{"compound": "TiS₂", "system": "isolated sheet", "method": "HSE06", "computed smallest direct gap [eV]": 1.140}